Formula; Symmetry; Method; Result
ZrTiCu; I4mm, no. 107; r2SCAN meta-GGA; "real part of the dielectric function at 633 nm 2.3; absorptive part ε2 of the complex permittivity for 633 nm light 29"
Zr2MoGa; P4/mmm, no. 123; r2SCAN meta-GGA; "unscreened Drude plasma frequency ħω_p 4.40 eV; lowest bare plasma energy over all polarisations 3.82 eV; lowest plasmon excitation energy 16.95 eV; total solar absorptance of an opaque surface 43 %; visible transmittance T_vis at a film thickness of 10 nm 18 %; spectral width of the hyperbolic regime 0.00 eV"
C7H3N2NaO6; P3121; HSE06 hybrid DFT; calculated E_gap 3.6 eV
NiSbTe; P21/c; r2SCAN meta-GGA; "unscreened Drude plasma frequency ħω_p 3.96 eV; lowest bare plasma energy over all polarisations 3.52 eV; lowest plasmon excitation energy 17.47 eV; total solar absorptance of an opaque surface 42 %; visible transmittance T_vis at a film thickness of 10 nm 18 %; spectral width of the hyperbolic regime 0.00 eV"
CrHfVO6; P42nm; r2SCAN+U; "Cr local moment 2.34 μB; V local moment 0.19 μB"
Li3Ca2YbPb3; P-6m2, no. 187; r2SCAN meta-GGA; "plasma frequency ωp 1.64 eV; square root of the mean-square Fermi velocity 1.93 ×10⁵ m/s; ρ0λ product 47.8 ×10⁻¹⁶ Ω m²; minimum plasma frequency 1.07 eV; maximum plasma energy ħω_p 1.86 eV; ρλ product along the best axis 37.3 ×10⁻¹⁶ Ω m²"
W3TeO12; P1, no. 1; r2SCAN meta-GGA; "second-order elastic constant C11 142 GPa; second-order elastic constant C12 39.4 GPa; second-order elastic constant C13 -25.6 GPa; second-order elastic constant C22 201 GPa; second-order elastic constant C23 37.8 GPa; second-order elastic constant C33 211 GPa"
LuPS4; P21/c; r2SCAN+rVV10; "⟨V_Bader⟩(Lu) 13.9 Å^3; ⟨V_Bader⟩(P) 9.8 Å^3; ⟨V_Bader⟩(S) 28.3 Å^3"
Sr4GeN4; C2/c, no. 15; r2SCAN meta-GGA; "electric field gradient (EFG) Vzz at germanium nuclei -2.05 ×10²¹ V/m²; EFG asymmetry parameter η at the Ge site 0.90; Ge quadrupolar coupling constant CQ (absolute value) 9.71 MHz; highest Ge NQR frequency 1.51 MHz"
YIr2Si2; I4/mmm, no. 139; r2SCAN meta-GGA; "lightness in the CIE L*a*b* color space 74; CIELAB a* 4; color parameter b* 4; chroma C* 6"
BaScTe2; R-3m; r2SCAN+rVV10; Fermi-level density of states g(EF) in the presence of SOC 0.60 per eV per atom
Rb2KCuO2; Pnnm; r2SCAN meta-GGA; "electron effective mass along a 0.69 m0; electron effective mass along b 0.79 m0; electron effective mass along the c axis 0.87 m0"